[r²SCAN+rVV10] ZnBeS₂ in R3m: net moment = 0.0 μB per atom
[our DFT code (PBEsol)] MoSe2: monolayer MoSe2 with 1 C, 1 O and 1 H added, and 1 Se removed, structure f59281: energy from the start = 1.05 eV
[DFT (PBEsol)] 0.64 µm, 1×10¹⁵ cm⁻³ doped Ga₄As₃P layer: energy above the binaries = 6.2 meV per atom
[hybrid DFT (HSE06)] Ba2SbBr in R-3m: calculated band gap = 1.5 eV
[r²SCAN+rVV10] LaZrGe in I4/mmm: energy above competing phases = 34 meV/atom, states at Fermi level = 0.61 per eV per atom
[DFT (r2SCAN)] Ti₂SnH₃ in I4/mmm: mean surface energy of the equilibrium shape = 0.94 J/m², flatness of the equilibrium shape = 1.6, elongation of the equilibrium shape = 1, sphericity of the equilibrium shape = 0.86, formation energy of a 5 nm particle = -0.361 eV per atom
[DFT (r2SCAN)] Zr₂Ni in Cmcm: density = 7.07 g/cm³, energy above competing phases = 74 meV/atom, cohesive energy = 5.58 eV/atom, states at Fermi level = 1.05 per eV per atom [measured: Zr2Ni (I4/mcm): density 7.234 g/cm³ (single crystal, 293 K)]
[our DFT code (r²SCAN)] Ge–35% Si alloy with gallium doping of 10^19.4 cm⁻³, grown at 850 °C under a hydrogen partial pressure of 10^−1.5 bar and post-annealed at 650 °C: log10 of the holes per cm³ = 19.40, acceptor level = 0.0194 eV, supersaturation = -0.629 eV
[G0W0 from r²SCAN] Pb₂Ti₇SnO₂₀ in Cmm2: calculated band gap by G0W0 = 2.42 eV
[DFT (r2SCAN)] Ba₃Y₂O₅Se in Pmm2: binding energy of a hydrogen-like donor = 6.56 meV, orbital radius of a hydrogen-like donor = 22.2 Å, static permittivity that screens a point charge = 50.0
[DFT (r2SCAN)] LuYTi₄Ge₂ in Amm2: volume = 20 Å³ per atom
[VASP (PBE+U)] sodium complexed with oxygen in Al₆Ga₃₀N₃₆: level above the valence edge = 1.285 eV, barrier to hole capture = 0.463 eV, log10 of the hole capture coefficient = -9.26 cm³/s, radiative electron capture coefficient = 0.125 10⁻¹³ cm³/s